DFT results

## SiCl4 on H-precovered Ru(0001) at one monolayer, H in fcc hollows, coverage 0.99 per nm², intact
RPA@PBEsol//r2SCAN+rVV10 results
remark: not checked against measurements
electronic adsorption energy ΔE_ads, exothermic negative: -0.35 eV

## bare GaAs(110), C atom (bonded to 3 H and N; one of 2 alike) of intact adsorbed SiMe3(NMe2), coverage 0.74 per nm²
r2SCAN on r2SCAN+rVV10 geometries results
C Bader charge (ground state): 0.26 e
Bader charge of C with the core hole (hole charge included): -0.83 e
screening electrons gained by the adsorbate with the core hole (Bader count, which overstates charge transfer): 0.17
highest minus lowest initial-state C 1s core-level shift (CLS) among like atoms: 0.09 eV

## hydroxylated (-111) surface of monoclinic HfO2 with 2.3 terminal and 2.3 bridging OH groups per nm², C atom (in C8H20HfN2; bonded to 2 H, N and C; one of 4 alike) of the adsorbed product of the step O-H* + O-Hf(NEt2)3* → (O)2Hf(NEt2)2* + HNEt2 (earlier: Hf(NEt2)4 binds at O-H and loses NEt2 as HNEt2), coverage 0.76 per nm²
r2SCAN+rVV10 results
remark: the product may have lower forms
smallest bonded C–H distance: 1.09 Å
longest C–H bond length: 1.10 Å
d(C–N): 1.49 Å
carbon–carbon bond length: 1.52 Å
height h above the top non-H atom of the adsorbate-free slab: 1.6 Å

## HCl attack on an In(OH)2(H2O)-NH2 cluster representing InN with In–N bond rupture in aqueous medium, 3 further explicit waters, etchant at 1 mol/L, its parts already together, a path on which the metal first binds the new group
ωB97M-V/SMD//B3LYP-D4 results
remark: this method missed its lab check; includes the metal's uptake of water; the metal may hold too few waters
G_rel of the reactant complex (RC) at 25 °C, with the infinitely separated reactants set to zero: -51.3 kJ mol⁻¹
ΔG‡(TS1) vs. separated reactants (In–Cl formation, 25 °C): -42.4 kJ mol⁻¹
free energy at 25 °C of the intermediate with the bond unbroken and a new non-aqua ligand on the metal centre, relative to the isolated reactants: -73.4 kJ mol⁻¹
Gibbs free energy change ΔG on going from the separated reactants to the second TS (In–N scission) at 25 °C: -25.6 kJ mol⁻¹
relative Gibbs energy of the post-reaction complex (25 °C, separated reactants as zero): -53.1 kJ mol⁻¹

## amorphous Si3N4 with 4.3 NH2 and 4.3 NH per nm², reaction N-H* + Ru(tmm)(CO)3 → N-Ru(CO)3(tmm·H)* (Ru(tmm)(CO)3 = tricarbonyl(trimethylenemethane)ruthenium) at a full inhibitor layer of benzenethiol (bound by PhSH + NH2* → C6H5S* + NH3; 3.4 per nm²), less one molecule per cell,, 1.16 nm² cell
r2SCAN+rVV10 results
remark: not checked against measurements; its edge-sharing tetrahedra may be unusually reactive; one patch of a glass that a learned potential made; the slab has a lower form
saddle-point energy relative to the isolated reactants: 0.89 eV
activation energy from the adsorbed state: 1.41 eV
change in transition-state energy due to the inhibitor (inhibited − uninhibited, most favorable site on each): 0.52 eV
ΔE_rxn (separated reactants → adsorbed products): 0.16 eV

## ordered InAs0.25P0.75 (P-43m, #215), Cl_P, an ordered alloy
DD-RSH-CAM results
remark: a further charge may be stable
q_max (stable charge states): 2 e
minimum stable charge q_min: 0.00 e

## Pt2Si (I4/mmm, #139), V_Si
r2SCAN results
remark: this method missed its lab check on diffusion in compounds
effective defect formation energy in the stoichiometric compound at 300 °C: 1.16 eV

## Ru atom dissolved interstitially in amorphous Zn2SiO4, charge +3, Fermi level at mid-gap, mean over cells' lowest sites
r2SCAN+rVV10 on r2SCAN geometries results
remark: not checked against measurements; a learned potential made the glass
solution energy with bulk ruthenium as the reference state: 2.22 eV
solution energy relative to a free Ru atom: -4.45 eV